DFT results

rhombohedral KLaIn₂Br₆ (space group R3) | GGA-PBEsol | static dielectric constant: 10.9
CsKAg2O4 (space group C2), -3% biaxial strain in the (001) plane | r2SCAN+D3(BJ) | static dielectric constant: 6.6